DFT results

compound & case & theory & equilibrium length of the product's new Si-Cl bond [Å] & equilibrium length of the product's new N-H bond [Å] \\
\hline
(0001) face of beta-Si3N4 bearing 6.0 chlorine atoms and 6.0 NH groups per square nanometer & etch step (*N)2(*NH)SiCl + HCl(g) + H2O(g) → (*N)2SiCl2···*NH2 + H2O(g) (HCl adding across the Si-N back bond (to *NH), with H2O as the proton's relay), 1.50 nm² cell & r2SCAN+rVV10 & 2.26 & 1.03 \\